First-principles data

## Ga2Au2S3Se (#160)
rVV10 results
formation energy: -0.19 eV/atom

## TaTiSi4 (#22)
hybrid DFT (HSE06) results
formation energy: -0.56 eV/atom

## Ba2Ge3Si (P-6m2)
hybrid DFT (HSE06) results
formation energy: -0.41 eV/atom

## Ga3GeSe2 (Immm)
DFT (r2SCAN) results
formation energy: -0.21 eV/atom

## NiNbGe (#186)
MS-B86bl results
formation energy: -0.48 eV/atom

## LaAu4In2 (I4/mmm)
AM05 results
remark: doubtful: it includes the strain energy of another functional's geometry
formation energy: -0.50 eV/atom

## RuWMo4 (#123)
DFT (PBEsol) results
formation energy: 0.11 eV/atom

## Ba3STe2 (#139)
DFT (r2SCAN) results
formation energy: -2.17 eV/atom